crystal  symmetry  method  result
Ba₄Pd₃  R3̄m, no. 166  r²SCAN  nearest neighbours (Ba–Pd) 3.31 Å
LaCu₂Ga₃  P6/mmm, no. 191  r²SCAN  plasma frequency 5.11 eV; rms Fermi velocity 7.77 ×10⁵ m/s; resistivity times mean free path 15.0 ×10⁻¹⁶ Ω m²; lowest plasma frequency 4.91 eV; highest plasma frequency 5.21 eV; resistivity times mean free path along best axis 14.3 ×10⁻¹⁶ Ω m²
Li₄Mg₂PbSn  P4̄m2, no. 115  r²SCAN  computed band gap with spin-orbit coupling 0.00 eV
Cu₃Zn₂Al₈  Cmmm, no. 65  r²SCAN  states at the Fermi level per eV per atom of its element (Cu 3d) 0.080; states at the Fermi level per eV per atom of its element (Zn 3d) 0.016; states at the Fermi level per eV per atom of its element (Al 3p) 0.21
MoSi2-type Au₂Al  -  r²SCAN  states at Fermi level with spin-orbit coupling 0.23 per eV per atom
Rb₂Li₂HfTe₄  C222, no. 21  r2SCAN+rVV10  volume 35.0 Å³/atom
MgMnAu2  P4/mmm  r²SCAN  interband ε2 (3 eV) 10; interband ε2 (5 eV) 3.8
AlTi₂O₄  I4̄, no. 82  r2SCAN+U shifted to the HSE06 gap  efficiency of an ideal solar cell 0.5 μm thick by direct absorption 32.2 %
K3CuP2S7  P21/c  HSE  computed least direct gap 3.48 eV; computed band gap with spin-orbit coupling 3.42 eV
SrZnF₄  P2₁/c, no. 14  r²SCAN  elastic constant (C11) 104 GPa; elastic constant (C12) 50.5 GPa; elastic constant (C13) 56.6 GPa; elastic constant (C22) 118 GPa; elastic constant (C23) 74.2 GPa; elastic constant (C33) 132 GPa
CoTi₆N₃  P2₁/m, no. 11  r²SCAN  mean Bader basin volume (Co) 20.3 Å³; mean Bader basin volume (Ti) 10.9 Å³; mean Bader basin volume (N) 11.4 Å³
C30H12F6N2O2S4  P-1  r2SCAN+rVV10  formation energy -0.25 eV/atom